Li1 Nb10 O18 (No. 14) by r²SCAN -> V/N 12.3 Å3/atom
Ac1 Ge2 Ir3 (No. 191) by r²SCAN -> Ac 6d orbital occupancy per atom 2.2, E_F-referenced center of mass of the occupied Ac 6d partial DOS -3.66 eV, Ac 5f orbital occupancy per atom 0.5, E_F-referenced center of mass of the occupied Ac 5f partial DOS -3.49 eV, Ir 5d orbital occupancy per atom 8.0, E_F-referenced center of mass of the occupied Ir 5d partial DOS -3.04 eV
Ca5 La1 Mg4 (No. 123) by r²SCAN -> relative change in magnetic moment per unit volumetric strain, (dM/M)/(dV/V) 0.39, bulk modulus B 24.6 GPa
C3 Mo4 Si3 Y2 (No. 15) by r²SCAN -> E_F-referenced center of mass of the occupied C 2p partial DOS -4.63 eV